compound  symmetry  functional  manganese 3d density of states at the Fermi energy per eV per manganese atom  uranium 6d density of states at the Fermi energy per eV per uranium atom  uranium 5f density of states at the Fermi energy per eV per uranium atom  sulfur 3p density of states at the Fermi energy per eV per sulfur atom
UMnKS3  Cmcm, orthorhombic  r²SCAN  0.22  0.26  0.54  0.031